Calculated properties

r2SCAN+D3(BJ) gives AsBrSe (P2₁/m, #11) an average Br-site bond length (3 nearest neighbors) of 2.896 Å.